compound & symmetry & functional & result \\
\hline
(010) Cu2InAlSe3S surface & P1 & r2SCAN & E_surf 0.45 J m-2 \\
AgTa2Te4 & Pm & r2SCAN & theoretical density 8.86 g/cm^3; energy above the convex hull of competing phases 20 meV per atom; E_coh 4.30 eV per atom; total density of states (TDOS) at EF 0.40 per eV per atom \\